Simulation summary

## KLaTi$_2$O$_6$(100) (space group I-42m), 10.9 Å slab
vdW-DF-cx results
valence band maximum below the vacuum level: 6.3 eV

## NaLiH$_4$N$_2$(010) (space group Fdd2), 10.5 Å slab
HSEsol results
valence band maximum below the vacuum level: 5.0 eV

## Ge$_2$Si(100) (space group C2/m), H-terminated 5.9 Å slab
LDA results
valence band maximum below the vacuum level: 4.6 eV

## ordered Cd$_{0.5}$Zn$_{0.5}$Te, (11-20) film, parent-cubic {110} orientation, thickness of about 9 Å, with replacement of the outermost tellurium by sulfur
HSE06@PBE results
valence band maximum below the vacuum level: 5.9 eV